{"compound": "Al3 As3 Ga1 Sb1", "space_group": "P3m1", "method": "GFN1-xTB (tight binding)", "volume [Å3/atom]": 23}
{"compound": "Al1 Co1 Nb1 Ni1", "space_group": "P4/nmm", "method": "r2SCAN", "D(E) averaged from about 0.4 eV below to about 0.4 eV above E_F [states/eV per atom]": 0.437, "spin polarisation in the vicinity of the Fermi level [%]": -8.65}
{"compound": "vacancy-ordered double perovskite Cs2SnCl6", "space_group": "Fm-3m", "method": "HSE03", "calculated band gap [eV]": 3.8, "experiment": "band gap = 3.9 eV (vacancy-ordered double perovskite)"}
{"compound": "Cu1 Mn1 Na1 Se2", "space_group": "Cm", "method": "vdW-DF-C09", "largest single-site spin moment (m_max) [μ_B]": 4.110}
{"compound": "Gd1 Rb1 S1 Se1", "space_group": "P2/m", "method": "r2SCAN0", "calculated band gap [eV]": 3.5}
{"compound": "Hf1 Na1 Nb1 O6 Sr1", "space_group": "F-43m", "method": "HSE06", "formation enthalpy [eV/atom]": -3.1}
{"compound": "Cd5HgS3TeSe2", "space_group": "Cm", "system": "-1.6% biaxial strain in the (001) plane", "method": "optPBE-vdW", "remark": "doubtful: the gap is so narrow that the bands may be crossed or inverted", "calculated direct band gap [eV]": 0.126}
{"compound": "Mg2 O7 Zn5", "space_group": "Imm2", "system": "Imm2 configuration, 48% heteroatomic pairs", "method": "MACE-MPA-0 (machine-learned potential)", "formation enthalpy [eV/atom]": -1.9}